r²SCAN on HSE06 geometries predicts that a vacancy of O next to a vacancy of Si in alpha-quartz SiO2 (space group P3221) (charge -1, spin 1/2, about C1 symmetry, nucleus: O with 1 Si at 1.60 Å, 2.43 Å from the atom with the most spin) has a ¹⁷O CQ of -7.22 MHz and a net unpaired spin inside the atomic Voronoi polyhedron of 0.467 electrons.
DD-PBE0 on HSE06 geometries predicts that a vacancy of O next to a vacancy of O in hexagonal La2O3 (space group P-3m1) (charge -3, spin 3/2, on the O site with 4 La at a mean 2.39 Å and the O site with 4 La at a mean 2.39 Å, about C2h symmetry, nucleus: O with 4 La at 2.33 to 2.44 Å, 4.6 Å from the atom with the most spin, mean of 4 alike) (remark: the ground state is unsure; the sign means little, as η is near 1) has a ¹⁷O CQ of 0.70 MHz.
r²SCAN on HSE06 geometries predicts that V_{Hf} in hafnon (hafnium orthosilicate) (charge -3, spin 1/2, about Cs symmetry, nucleus: O with 1 Si at 1.69 Å and 1 Hf at 2.35 Å, with the most spin) (remark: this charge is never the stable one) has a ¹⁷O CQ of -12.8 MHz and a net unpaired spin inside the atomic Voronoi polyhedron of 0.781 electrons.
PBEsol on HSE06 geometries gives Fe_{i} in baddeleyite-type hafnia (charge +1, spin 3/2, about Ci symmetry, nucleus: O with 1 Fe at 2.01 Å and 3 Hf at 2.09 to 2.18 Å, 2.01 Å from the atom with the most spin, mean of 2 alike) (remark: the sign means little, as η is near 1) a ¹⁷O CQ of -1.62 MHz.
r²SCAN on HSE06 geometries gives Ga_{Ti} in rutile titania (charge +1, spin 1, about Cs symmetry, nucleus: O with 3 Ti at 1.93 to 2.00 Å, 2.75 Å from the atom with the most spin, mean of 4 alike) a ¹⁷O CQ of 1.20 MHz and a net unpaired spin inside the atomic Voronoi polyhedron of 0.026 electrons.
r²SCAN on HSE06 geometries gives Sb on Zn's site in wurtzite ZnO (space group P63mc) (charge +2, spin 1/2, about C3v symmetry, nucleus: O with 4 Zn at 1.97 to 2.05 Å, 3.11 Å from the atom with the most spin) (remark: this charge is never the stable one) a ¹⁷O CQ of 0.38 MHz and a net unpaired spin inside the atomic Voronoi polyhedron of 0.018 electrons.
r²SCAN on HSE06 geometries gives a H_{i}-O_{i} pair in c-indium(III) oxide (charge 0, spin 1/2, about C1 symmetry, nucleus: O with 4 In at 2.12 to 2.26 Å and 1 O at 2.42 Å, 2.42 Å from the atom with the most spin) (remark: this charge is never the stable one) a ¹⁷O CQ of -1.39 MHz and a net unpaired spin inside the atomic Voronoi polyhedron of 0.129 electrons.
r²SCAN on HSE06 geometries gives N on O's site in HfZrO4 (space group Pc) (polar orthorhombic phase, Hf and Zr in alternate (001) planes, charge +2, spin 1/2, on the O site with 2 Hf and 1 Zr at a mean 2.11 Å, about C1 symmetry, nucleus: O with 2 Hf at 2.12 to 2.28 Å and 2 Zr at 2.16 to 2.20 Å, 2.52 Å from the atom with the most spin) a ¹⁷O CQ of -1.52 MHz and a net unpaired spin inside the atomic Voronoi polyhedron of 0.014 electrons.
r²SCAN on HSE06 geometries gives a N_{O}-N_{O} pair in beta-gallium(III) oxide (space group C2/m) (charge +1, spin 1/2, on the O site with 3 Ga at a mean 1.87 Å and the O site with 3 Ga at a mean 1.87 Å, about C2h symmetry, nucleus: O with 4 Ga at 1.87 to 2.08 Å, 2.7 Å from the atom with the most spin, mean of 4 alike) (remark: this charge is never the stable one) a ¹⁷O CQ of -2.30 MHz and a net unpaired spin inside the atomic Voronoi polyhedron of 0.021 electrons.
r²SCAN on HSE06 geometries predicts that a vacancy of In in InGaZnO4 (space group P2/m) (Ga and Zn ordered in rows, charge -1, spin 1, on the In site with 6 O at a mean 2.19 Å, about C2h symmetry, nucleus: O with 1 Zn at 2.02 Å and 2 In at 2.23 Å, with the most spin, mean of 2 alike) (remark: this charge is never the stable one) has a ¹⁷O CQ of -12.4 MHz and a net unpaired spin inside the atomic Voronoi polyhedron of 0.805 electrons.
r²SCAN on HSE06 geometries predicts that C_{O} in corundum (aluminum oxide) (charge -1, spin 1/2, about C2 symmetry, nucleus: O with 4 Al at 1.80 to 2.09 Å, 2.64 Å from the atom with the most spin, mean of 2 alike) (remark: the sign means little, as η is near 1) has a ¹⁷O CQ of -1.86 MHz.
r²SCAN on HSE06 geometries gives O on C's site next to a vacancy of Si in 4H-SiC (space group P63mc) (4H polytype, charge 0, spin 1, on the hexagonal site of C and the quasi-cubic site of Si, about Cs symmetry, nucleus: O with 3 Si at 1.83 Å, part of the defect, 3.49 Å from the atom with the most spin) a ¹⁷O CQ of 6.79 MHz and a net unpaired spin inside the atomic Voronoi polyhedron of 0.002 electrons.
PBEsol on HSE06 geometries gives Mg_{Zr} in monoclinic zirconium dioxide (charge -1, spin 1/2, about C1 symmetry, nucleus: O with 3 Zr at 2.05 to 2.20 Å, 2.71 Å from the atom with the most spin) (remark: this charge is never the stable one; the sign means little, as η is near 1) a ¹⁷O CQ of -1.44 MHz.
r²SCAN on HSE06 geometries gives a N_{O}-V_{O} pair in sinoite (disilicon dinitride oxide) (charge +2, spin 1/2, about Cs symmetry, nucleus: O with 2 Si at 1.61 to 1.63 Å, 5.18 Å from the atom with the most spin, mean of 2 alike) a ¹⁷O CQ of -5.00 MHz and a net unpaired spin inside the atomic Voronoi polyhedron of 0.003 electrons.
r²SCAN on HSE06 geometries predicts that B_{Ge} in quartz-type germania (charge +1, spin 1, about C1 symmetry, nucleus: O with 2 Ge at 1.73 to 1.75 Å, 4.74 Å from the atom with the most spin) (remark: a lower, rearranged state exists) has a ¹⁷O CQ of -7.68 MHz and a net unpaired spin inside the atomic Voronoi polyhedron of 0.046 electrons.
PBEsol on HSE06 geometries predicts that Al on Ti's site in tetragonal SrTiO3 (space group I4/mcm) (charge 0, spin 1/2, about C1 symmetry, nucleus: O with 1 Al at 1.91 Å, 1 Ti at 1.91 Å and 3 Sr at 2.74 to 2.78 Å, 2.62 Å from the atom with the most spin) (remark: this charge is never the stable one; some of the distortion may be the host's own; the sign means little, as η is near 1) has a ¹⁷O CQ of 1.37 MHz.
r²SCAN on HSE06 geometries predicts that Al on Si's site next to interstitial O in diamond cubic Si (space group Fd-3m) (charge 0, spin 1/2, about Cs symmetry, nucleus: O with 1 Si at 1.61 Å and 1 Al at 1.69 Å, part of the defect, 2.86 Å from the atom with the most spin) (remark: this charge is never the stable one; probably depends on the cell's size; sensitive to the k-mesh) has a ¹⁷O CQ of -3.16 MHz and a net unpaired spin inside the atomic Voronoi polyhedron of 0.022 electrons.